| crystal | space group | method | result |
|---|---|---|---|
| Rh5AuZn6 | Immm | r2SCAN | mean Bader charge (Rh) -0.48 e; mean Bader charge (Au) -0.56 e; mean Bader charge (Zn) 0.49 e |
| monoclinic Ta2AgBa3O9 | C2/m | r2SCAN | mean Bader charge (Ag) 1.06 e; mean Bader charge (Ba) 1.61 e; mean Bader charge (Ta) 2.95 e; mean Bader charge (O) -1.31 e |
| triclinic Au4Cu5 | P-1 | r2SCAN | mean Bader charge (Cu) 0.28 e; mean Bader charge (Au) -0.34 e |
| orthorhombic Al4CuLa | Cmcm | r2SCAN | mean Bader charge (La) 1.16 e; mean Bader charge (Cu) -2.67 e; mean Bader charge (Al) 0.38 e |